crystal	symmetry	observed	functional	result
chalcopyrite-type AgFeS2	-	density = 4.53 g/cm³ (chalcopyrite)	r2SCAN+rVV10	D_calc 4.63 g/cm3; energy relative to competing phases 7 meV per atom; cohesive energy 3.98 eV/atom
K4Cd6As5	I4/mmm	-	DFT (r2SCAN)	D_calc 4.88 g/cm3; energy relative to competing phases 55 meV per atom; cohesive energy 2.04 eV/atom; electronic density of states at the Fermi level N(EF) 0.12 per eV per atom
Ac5BiS4	I4/m	-	r2SCAN+rVV10	D_calc 8.00 g/cm3; energy relative to competing phases 71 meV per atom; cohesive energy 5.46 eV/atom; electronic density of states at the Fermi level N(EF) 0.44 per eV per atom
Tl4AuTe2I	I4/mcm	-	DFT (r2SCAN)	D_calc 8.58 g/cm3; energy relative to competing phases 144 meV per atom; cohesive energy 2.48 eV/atom; electronic density of states at the Fermi level N(EF) 0.12 per eV per atom
GaGeP	P3m1	-	DFT (r2SCAN)	D_calc 4.53 g/cm3; cohesive energy 3.68 eV/atom
SrMgZn4P4	P2/m	-	DFT (r2SCAN)	D_calc 4.35 g/cm3; cohesive energy 2.94 eV/atom
AuAlTe2	I-42d	-	DFT (r2SCAN)	D_calc 6.63 g/cm3; cohesive energy 3.23 eV/atom
Ta2Sn	Cmcm	-	DFT (r2SCAN)	D_calc 14.11 g/cm3; energy relative to competing phases 63 meV per atom; cohesive energy 6.34 eV/atom; electronic density of states at the Fermi level N(EF) 0.45 per eV per atom
FeNiSi4	P4/mmm	-	DFT (r2SCAN)	D_calc 4.93 g/cm3; cohesive energy 4.95 eV/atom; electronic density of states at the Fermi level N(EF) 0.345 per eV per atom
Cr2S3	Immm	Cr2S3 (phase not stated): density = 3.8 g/cm³ (at STP), cohesive energy = 4.05 eV per atom (heats of formation)	r2SCAN+rVV10	D_calc 3.78 g/cm3; cohesive energy 4.32 eV/atom
CoPS4	C2/m	-	r2SCAN+rVV10	D_calc 3.25 g/cm3; energy relative to competing phases -3 meV per atom; cohesive energy 3.84 eV/atom
DyWN2	C2/m	-	DFT (r2SCAN)	D_calc 12.99 g/cm3; electronic density of states at the Fermi level N(EF) 0.053 per eV per atom
Cs2Tl2V2O7	P-3m1	-	DFT (r2SCAN)	D_calc 5.56 g/cm3; energy relative to competing phases -29 meV per atom; cohesive energy 4.88 eV/atom
Ca3Sc2Ti3O12	P1	-	DFT (r2SCAN)	D_calc 4.04 g/cm3; energy relative to competing phases 43 meV per atom; cohesive energy 6.63 eV/atom
YRu2Si2	I4/mmm	-	r2SCAN+rVV10	D_calc 7.02 g/cm3; energy relative to competing phases -169 meV per atom; cohesive energy 6.44 eV/atom; electronic density of states at the Fermi level N(EF) 0.42 per eV per atom
ScSiB3O8	P212121	-	DFT (r2SCAN)	D_calc 3.35 g/cm3; cohesive energy 6.73 eV/atom